Relaxed structures from a DFT study of In on Hf's site next to Si on Hf's site in HfO2 (P21/c)

They can include metastable forms, forms that only their symmetry keeps from distorting, and reference structures, such as a clean host or a free molecule. Many lattices were held, and may come from another functional. Learned potentials proposed many of the starting structures, and made any amorphous part.

A supercell with the defect (46 Hf, 1 In, 96 O and 1 Si atoms, net moment 1 μB), relaxed in HSE06:
144
Lattice="-4.2489 10.3633 -5.2169 4.2489 10.3633 5.2169 11.0918 -5.1816 -5.2374" pbc="T T T"
In 7.692 5.39 -8.938
O 6.115 6.544 -7.911
O 6.629 3.805 -7.714
O 6.675 9.031 -7.736
O 8.552 5.999 -7.086
O 8.467 0.87 -7.048
O 3.345 6.036 -7.018
O 8.496 11.239 -7.046
Hf 5.076 4.974 -6.751
Hf 5.103 10.144 -6.771
Hf 7.302 2.375 -6.31
Hf 7.323 7.521 -6.343
Hf 2.196 7.619 -6.297
O 3.954 8.617 -6.063
O 9.034 8.626 -6.052
O 9.003 -1.696 -6.03
O 3.907 3.458 -6.016
O 9.018 3.472 -6.039
O -1.104 8.516 -5.821
O 10.791 -3.874 -5.411
O 10.86 1.255 -5.399
O 5.755 11.619 -5.355
O 5.736 1.255 -5.338
O 5.754 6.428 -5.332
O 10.88 6.42 -5.346
O 0.477 6.562 -5.278
O 0.614 11.639 -5.341
O 10.918 11.623 -5.343
O 1.283 9.179 -5.202
O 6.214 3.92 -5.102
O 6.239 9.094 -5.126
O 8.074 6.862 -4.472
O -2.151 12.067 -4.464
O 8.051 1.716 -4.434
O 2.929 6.902 -4.447
O 2.94 12.085 -4.443
O 8.07 12.069 -4.439
Si -0.613 7.589 -4.321
Hf 4.664 7.992 -4.155
Hf 9.76 7.98 -4.159
Hf 4.651 13.169 -4.15
Hf 9.776 -2.382 -4.145
Hf 4.647 2.81 -4.133
Hf 9.755 2.807 -4.146
Hf -0.475 13.15 -4.144
Hf 9.769 13.176 -4.139
Hf 6.873 0.214 -3.701
Hf 11.996 0.211 -3.724
Hf 1.743 5.441 -3.7
Hf 6.869 5.396 -3.703
Hf 11.997 5.406 -3.696
Hf 11.966 10.546 -3.692
Hf 1.752 10.566 -3.744
Hf 6.878 10.574 -3.714
Hf 6.874 15.765 -3.684
O 8.602 -0.863 -3.431
O 3.459 4.322 -3.417
O 8.583 4.297 -3.411
O -0.911 9.022 -3.403
O 3.508 9.504 -3.434
O 8.586 9.467 -3.416
O 3.465 14.668 -3.405
O 8.585 14.67 -3.42
O 0.147 6.702 -2.894
O 10.44 1.336 -2.756
O 5.305 1.321 -2.72
O 5.296 6.518 -2.732
O 10.42 6.521 -2.736
O 0.19 11.7 -2.73
O 5.324 11.697 -2.748
O 10.411 11.678 -2.744
O 5.296 16.882 -2.699
O 5.79 -1.337 -2.543
O 0.652 3.89 -2.509
O 5.77 3.851 -2.5
O 10.899 3.852 -2.496
O 5.798 9.028 -2.508
O 10.902 9.03 -2.512
O 0.676 14.214 -2.493
O 5.773 14.206 -2.507
O 0.875 9.202 -2.321
O 2.5 0.817 -1.777
O 7.632 0.876 -1.827
O 2.441 6.047 -1.819
O 7.626 6.079 -1.838
O 12.726 6.058 -1.824
O 7.622 11.244 -1.829
O 2.546 11.282 -1.835
O 2.494 16.433 -1.824
Hf 4.199 15.339 -1.556
Hf 4.243 -0.262 -1.466
Hf -0.923 4.953 -1.524
Hf 4.203 4.961 -1.536
Hf 9.333 4.966 -1.534
Hf -0.841 10.132 -1.482
Hf 9.329 10.149 -1.535
Hf 4.222 10.162 -1.548
Hf -0.888 15.323 -1.532
Hf 1.33 2.36 -1.085
Hf 6.44 2.369 -1.094
Hf 11.569 2.377 -1.099
Hf 1.331 7.565 -1.082
Hf 6.434 7.558 -1.091
Hf 11.548 7.557 -1.085
Hf 1.342 12.731 -1.1
Hf 6.448 12.74 -1.1
Hf 1.326 17.933 -1.088
O 3.032 3.47 -0.817
O 8.15 3.479 -0.806
O 13.292 3.466 -0.811
O 3.052 8.65 -0.802
O 8.134 8.673 -0.779
O 3.036 13.85 -0.799
O 4.859 6.444 -0.126
O 9.979 6.437 -0.116
O 4.886 11.649 -0.134
O 0.237 3.929 0.111
O 5.342 3.931 0.1
O 10.47 3.925 0.107
O 5.353 9.118 0.117
O 10.457 9.106 0.092
O 0.228 14.281 0.119
O 5.345 14.366 0.086
O 0.27 19.451 0.11
O 0.225 9.097 0.153
O 2.069 6.911 0.793
O 7.183 6.877 0.778
O 12.285 6.909 0.792
O 2.085 12.085 0.797
O 7.19 12.068 0.801
O 2.141 17.213 0.816
Hf 3.789 7.997 1.079
Hf 8.894 7.982 1.078
Hf 3.797 13.183 1.065
Hf 5.99 5.394 1.511
Hf 6.028 10.573 1.539
O 2.621 4.318 1.803
O 2.622 9.501 1.813
O 2.597 14.664 1.812
O 7.688 9.413 1.896
O 4.439 6.522 2.489
O 4.471 11.708 2.473
O 4.931 9.024 2.736
Hf 3.358 10.164 3.697
